Simulation summary

We ran PBE+D3(BJ) on orthorhombic ordered Sn₁.₅Si₀.₅GeC [No. 35] (remark: doubtful: it includes the strain energy of another functional's geometry) and found that its ΔEf is 0.53 eV/atom.
We ran GGA-PBE on substitutional Zn on the Al site (Zn_Al) in trigonal HfTaAlC [No. 164] (substituted fraction x = 1/8) and found that its electronic density of states near the Fermi level (within about 0.4 eV) is 0.339 states/eV per atom.
When a (110) slab of chalcopyrite CdGeAs₂ [No. 122] (thickness t = 6.3 Å) is calculated with HSE06+D3(BJ), the valence band maximum below the vacuum level is 5.54 eV.
We ran PBE+D3(BJ) on the neutral Mo vacancy (V_Mo) (next to 3 S and 3 Te) in trigonal ordered MoS₁.₅Te₀.₅ [No. 156] (supercell of 24 atoms) and found that its average displacement of first-nearest-neighbor atoms away from the defect site is -0.069 Å and its maximum change in position of a host atom is 0.140 Å.
When a neutral N interstitial in ScInAlN3 [P3m1] (24-atom cell, from the pure elements) is calculated with MACE-MPA-0 (machine-learned potential), the defect formation energy is 2.64 eV.
When a (0001) slab of hcp Cd (thickness t = 10.6 Å) is calculated with GGA-PBE (remark: doubtful: the k-mesh, or the interpolation on it, may be too coarse), the electronic density of states near the Fermi level (within about 0.2 eV) is 0.316 states/eV per atom.
We ran PET-MAD-S 1.6 (machine-learned potential) on orthorhombic NbW₃Si₃Ge [No. 25] and found that its volume is 15.0 Å3/atom.
We ran r²SCAN on monoclinic SnSi₅C₆ [No. 8] and found that its lattice constant a is 16.45 Å, its lattice constant b is 3.159 Å and its length of lattice vector c is 5.485 Å.
We ran GGA-PBEsol on a neutral Nb-on-Pt antisite (Nb_Pt) (5-fold site) in orthorhombic NbPt₂Si₃ [No. 26] (supercell of 24 atoms) and found that its electronic density of states near the Fermi level (within about 0.4 eV) is 0.344 states/eV per atom.
When substitutional Te on the Sb site (Te_Sb) in trigonal Ga₃PAsSb [No. 156] (substituted fraction x = 1/4) is calculated with GGA-PBEsol, the lattice constant a is 4.081 Å, the length of lattice vector c is 9.975 Å, the mean dopant–neighbour distance over the 4 closest atoms is 2.691 Å and the relative variation of the volume per atom is 1.113 %.
We ran GGA-PBE on the (10-10) surface of PtAu [R-3m] (6.5 Å film) and found that its electron work function is 5.50 eV.
We ran r²SCAN+D4 on a (10-10) slab of hexagonal Na₂ThF₆ [No. 189] (thickness t = 5.2 Å) and found that its CBM depth below vacuum is 0.96 eV.